DFT results

| crystal | space group | theory | Sommerfeld coefficient γ [mJ/(mol K²)] |
|---|---|---|---|
| LiCu3Be2 | P4/mmm | PBEsol with the coupling to phonons | 4.44 |
| MgGa2 | No. 74 | PBEsol with the coupling to phonons | 4.75 |
| Rh2CuH3 | P-3m1 | PBEsol with the coupling to phonons | 7.85 |
| CaHgIn2 | Cmcm | PBEsol with the coupling to phonons | 6.91 |